## perovskite LaAlO3, (111) film at +2% biaxial strain, space group R-3c
r2SCAN+rVV10 results
remark: not checked against measurements
energy of the strained cell relative to the stress-free cell: 55.3 meV per formula unit
⟨σ_∥⟩ (tension positive): 8.3 GPa

## perovskite SrTiO3 with 4 Ca for Sr in 8 formula units, one quasi-random cell, (110) film at +2% biaxial strain, space group P1
r2SCAN+rVV10 results
remark: not checked against measurements; the perovskite cell's tilts and polarity may come from its cation order; for one orientation of the dopants
energy of the strained cell relative to the stress-free cell: 57.7 meV per formula unit

## TiO2 in the rutile structure, film orientation: (111), strain: 25% of the misfit to SnO2, space group: C2
GGA-PBEsol results
remark: not checked against measurements; its symmetry isn't settled
energy of the strained cell relative to the stress-free cell: 11.4 meV per formula unit
⟨σ_∥⟩ (tension positive): 4.3 GPa
in-plane strain imposed via the basal lattice parameter (positive = tensile): 0.96 %
imposed in-plane lattice strain via the c-axis length (+ = tensile): 2.32 %

## rutile TiO2 with 2 Ti replaced by Sc and 1 oxygen vacancy in a supercell of 8 formula units, lowest-energy configuration found, (110) film under -2% biaxial strain, space group Imm2
DFT-LDA results
remark: not checked against measurements; for one orientation of the dopants
energy of the strained cell relative to the stress-free cell: 40.8 meV per formula unit
⟨σ_∥⟩ (tension positive): -10.3 GPa

## perovskite polymorph of BaZrO3, (110) film at +2% biaxial strain, space group Ibam
GGA-PBEsol results
remark: not checked against measurements
energy of the strained cell relative to the stress-free cell: 51.0 meV per formula unit
⟨σ_∥⟩ (tension positive): 5.7 GPa

## Ruddlesden-Popper Ca3Zr2O7, (001) film at 0% biaxial strain, space group Cmc21
GGA-PBEsol results
remark: not checked against measurements
energy of the strained cell relative to the stress-free cell: 30.0 meV per formula unit
⟨σ_∥⟩ (tension positive): -0.1 GPa

## rutile TiO2, (101) film strained 50% of the way to the lattice of WO2, space group P1
GGA-PBEsol results
remark: not checked against measurements
energy of the strained cell relative to the stress-free cell: 32.6 meV per formula unit
⟨σ_∥⟩ (tension positive): 6.5 GPa
in-plane strain imposed via the basal lattice parameter (positive = tensile): 3.23 %
imposed in-plane lattice strain via the c-axis length (+ = tensile): -2.90 %

## rock-salt MgO with 4 Be for Mg in 16 formula units, one quasi-random cell, (001) film at -2% biaxial strain, space group P1
GGA-PBEsol results
remark: not checked against measurements
energy of the strained cell relative to the stress-free cell: 11.9 meV per formula unit
⟨σ_∥⟩ (tension positive): -5.4 GPa

## perovskite SrTiO3 with 1 La for Sr and 1 Al for Ti in 4 formula units, lowest arrangement found, (111) film clamped to the lattice of SrRuO3, space group P1
r2SCAN+rVV10 results
remark: not checked against measurements; for one orientation of the dopants
energy of the strained cell relative to the stress-free cell: 18.2 meV per formula unit
⟨σ_∥⟩ (tension positive): 4.3 GPa
in-plane biaxial strain (tensile positive): 1.15 %

## rock-salt MgO with 1 Be for Mg in 16 formula units, (001) film at +2% biaxial strain, space group Cm
DFT-LDA results
remark: not checked against measurements
energy of the strained cell relative to the stress-free cell: 13.4 meV per formula unit
⟨σ_∥⟩ (tension positive): 5.8 GPa

## perovskite SrZrO3, (110) film at +2% biaxial strain, space group Pnma
DFT-LDA results
remark: not checked against measurements
energy of the strained cell relative to the stress-free cell: 38.7 meV per formula unit
⟨σ_∥⟩ (tension positive): 4.9 GPa

## Ruddlesden-Popper phase Ca3Ti2O7, (001) film at 0% biaxial strain, space group Cmc21
r2SCAN+rVV10 results
remark: not checked against measurements
energy of the strained cell relative to the stress-free cell: 1.7 meV per formula unit
⟨σ_∥⟩ (tension positive): 0.0 GPa

## hafnium-alloyed rutile TiO2 containing 1 Hf in place of Ti per 8 formula units, (110)-oriented film under 0% biaxial strain, space group C2/m
DFT-LDA results
remark: not checked against measurements; for one orientation of the dopants
energy of the strained cell relative to the stress-free cell: 0.0 meV per formula unit
⟨σ_∥⟩ (tension positive): 0.0 GPa

## perovskite-type SrTiO3 in which lanthanum replaces 1 of the strontium atoms and aluminum replaces 1 of the titanium atoms in 4 formula units, most stable configuration found, (001)-oriented film, -1% in-plane biaxial strain, P2 symmetry
r2SCAN+rVV10 results
remark: not checked against measurements; for one orientation of the dopants
energy of the strained cell relative to the stress-free cell: 5.4 meV per formula unit
⟨σ_∥⟩ (tension positive): -2.3 GPa

## anatase TiO2 with 2 Al for Ti and 1 O vacancy in 8 formula units, lowest arrangement found, (101) film at 0% biaxial strain, space group P-1
r2SCAN+rVV10 results
remark: not checked against measurements; the anatase cell is partly reconstructed; for one orientation of the dopants
energy of the strained cell relative to the stress-free cell: 0.0 meV per formula unit
⟨σ_∥⟩ (tension positive): 0.0 GPa

## perovskite-type SrTiO3 in which barium replaces 3 of the strontium atoms in 4 formula units, lowest arrangement found, (001) film at 0% biaxial strain, space group Pm
DFT-LDA results
remark: not checked against measurements; for one orientation of the dopants
energy of the strained cell relative to the stress-free cell: 0.0 meV per formula unit
⟨σ_∥⟩ (tension positive): -0.1 GPa

## rutile TiO2 with 1 Ti replaced by Mg and 1 oxygen vacancy in a supercell of 8 formula units, most stable candidate in the search, (110) layer of P1 symmetry locked in plane to the SnO2 lattice
DFT-LDA results
remark: not checked against measurements; for one orientation of the dopants
energy of the strained cell relative to the stress-free cell: 216.3 meV per formula unit
⟨σ_∥⟩ (tension positive): 13.5 GPa
in-plane strain imposed via the basal lattice parameter (positive = tensile): 3.50 %
imposed in-plane lattice strain via the c-axis length (+ = tensile): 8.13 %

## Ruddlesden-Popper phase Sr3Ti2O7, (001) film at -2% biaxial strain, space group Ccce
GGA-PBEsol results
remark: not checked against measurements
energy of the strained cell relative to the stress-free cell: 120.1 meV per formula unit
⟨σ_∥⟩ (tension positive): -5.9 GPa

## TiO2 in the rutile structure, (111) film at 50% of the full misfit strain on MoO2, space group C2/c
GGA-PBEsol results
remark: not checked against measurements
energy of the strained cell relative to the stress-free cell: 18.3 meV per formula unit
⟨σ_∥⟩ (tension positive): 4.0 GPa
in-plane strain imposed via the basal lattice parameter (positive = tensile): 2.75 %
imposed in-plane lattice strain via the c-axis length (+ = tensile): -2.82 %

## rutile TiO2 with 2 Ti replaced by Sc and 1 oxygen vacancy in a supercell of 8 formula units, most stable candidate in the search, (101) layer of P1 symmetry locked in plane to the RuO2 lattice
DFT-LDA results
remark: not checked against measurements
energy of the strained cell relative to the stress-free cell: 45.9 meV per formula unit
⟨σ_∥⟩ (tension positive): -8.8 GPa
in-plane strain imposed via the basal lattice parameter (positive = tensile): -3.60 %
imposed in-plane lattice strain via the c-axis length (+ = tensile): 1.79 %

## Ruddlesden-Popper Sr2TiO4, (001) film at +0.5% biaxial strain, space group I4/mmm
r2SCAN+rVV10 results
remark: not checked against measurements
energy of the strained cell relative to the stress-free cell: 4.3 meV per formula unit
⟨σ_∥⟩ (tension positive): 1.4 GPa

## silicon-alloyed rutile TiO2 containing 1 Si in place of Ti per 8 formula units, (110)-oriented film under 0% biaxial strain, space group C2/m
GGA-PBEsol results
remark: not checked against measurements; for one orientation of the dopants
energy of the strained cell relative to the stress-free cell: 0.0 meV per formula unit
⟨σ_∥⟩ (tension positive): 0.0 GPa

## perovskite polymorph of LaLuO3, orthorhombic Pnma film, (001) epitaxy, isotropic in-plane strain 0%
GGA-PBEsol results
remark: not checked against measurements
energy of the strained cell relative to the stress-free cell: 0.0 meV per formula unit
⟨σ_∥⟩ (tension positive): -0.1 GPa

## perovskite polymorph of CaTiO3, (001)-oriented film, in-plane lattice constants fixed to those of SrVO3, space group P21/m
GGA-PBEsol results
remark: not checked against measurements; its symmetry isn't settled
energy of the strained cell relative to the stress-free cell: 0.7 meV per formula unit
⟨σ_∥⟩ (tension positive): 0.9 GPa
in-plane biaxial strain (tensile positive): 0.18 %